At the LAK level, trigonal CdKLiTe2 (P3m1, no. 156) (remark: doubtful: it includes the strain energy of another functional's geometry) shows a heat of formation of -1.0 eV/atom.
At the SOGGA level, trigonal C3Hf3Ti2W (P3m1, no. 156) shows a heat of formation of -0.6 eV/atom.
At the r²SCAN level, trigonal Ge4PbSn (P3m1, no. 156) shows a heat of formation of 0.1 eV/atom.
At the MACE-MPA-0 (machine-learned potential) level, rhombohedral gallium(III) oxide (R3m, no. 160) shows a heat of formation of -1.9 eV/atom. When Ga2O3 (C2/m) is measured, the formation enthalpy is -1080 kJ/mol, or -2.24 eV/atom (298 K).
According to optB88-vdW, rhombohedral Ca2LaO6Ta (R-3, no. 148) (remark: doubtful: it includes the strain energy of another functional's geometry) has a heat of formation of -3.5 eV/atom.
At the SCAN+rVV10 level, rhombohedral CdO6PbSb2 (R3, no. 146) shows a heat of formation of -1.2 eV/atom.
At the MACE-MPA-0 (machine-learned potential) level, Mg6NiPtPd4 (I4/mmm) (remark: doubtful: it relaxed to a cell whose proportions differ from the given one's by over 8%) shows a heat of formation of -0.7 eV/atom.
At the PBEsol level, Ca2LiO2Br (R-3m) shows a heat of formation of -2.4 eV/atom.
At the r2SCAN+SOC level, ZrV3N4 (I4/mmm) shows a heat of formation of -1.2 eV/atom.
At the PBEsol+D3(BJ) level, monoclinic Br4KNa2Tl (P2/m, no. 10) (remark: doubtful: it includes the strain energy of another functional's geometry) shows a heat of formation of -1.6 eV/atom.
According to LDA, monoclinic KS5Tl (Cm, no. 8) has a heat of formation of -0.5 eV/atom.
At the HSE06 level, orthorhombic Mo4TaW (Cmmm, no. 65) shows a heat of formation of -0.1 eV/atom.